Calculated properties

Ge₅C₃ in P4̄3m, no. 215 was studied in SCAN, where its mixing enthalpy (reference states: C and Ge, both in space group Fd3̄m) equals 608.5 meV atom⁻¹.
Within PET-OMat-S (machine-learned potential), zinc-blende GeC in F-43m is found to have a mixing enthalpy (reference states: C and Ge, both in space group Fd3̄m) of 366.0 meV atom⁻¹.
Within GGA-PBE, GeC7 in P-43m is found to have a mixing enthalpy (reference states: C and Ge, both in space group Fd3̄m) of 718.8 meV atom⁻¹.